Formula, Space group, Functional, Volume per atom [A^3/atom]
Ga2InScN4, Pm, GGA-PBE, 13.4